Computed values

r2SCAN meta-GGA gives Li₆Zn₃N₄ (No. 156) a mass per unit volume of 3.82 g/cm3, a signed distance to the hull of all other phases (positive above) of 21 meV/atom and a cohesive energy (E_coh) of 2.96 eV/atom.
r2SCAN meta-GGA predicts that NiPt6Al (Fm-3m) has a net spin moment of 0.23 μ_B/atom.
r2SCAN meta-GGA gives K₃(SH)₂(SeH) (No. 2) a ΔHf of -0.88 eV/atom.
r2SCAN meta-GGA predicts that Rb2NaInF6 (Fm-3m) has an electronic contribution to the dielectric constant from r2SCAN of 2.09.